{"formula": "amorphous SiO2 film surface carrying 4.1 fluorine atoms per nm²", "case": "ligand transfer F* + BCl3 → Cl* + BFCl2, which hands Cl to a top Si atom (originally bonded to 3 O and 1 F), A = 1.45 nm² per surface cell", "xc": "ωB97M-V//r2SCAN+rVV10 with a CCSD(T) cluster correction", "remark": "r2SCAN+rVV10 missed its lab check on barriers; one patch of a glass that a learned potential made", "activation barrier (from the adsorbed state) [eV]": 1.77, "transition-state energy (relative to the separated reactants) [eV]": 1.30, "reverse barrier (from the adsorbed products) [eV]": 1.47, "overall barrier (largest rise from any state to a later one, desorption included) [eV]": 1.77}
{"formula": "(110) face of silicon capped with chlorine atoms", "case": "reaction SiCl2(g) + Cl* → SiCl3* (insertion in a surface bond) at a surface Si atom, lateral cell area of 1.25 nm²", "xc": "r2SCAN+rVV10", "remark": "not checked against measurements; includes the strain of a crowded layer", "activation barrier (from the adsorbed state) [eV]": 1.17, "transition-state energy (relative to the separated reactants) [eV]": 0.83, "reverse barrier [eV]": 1.79, "overall barrier (largest rise from any state to a later one) [eV]": 1.17}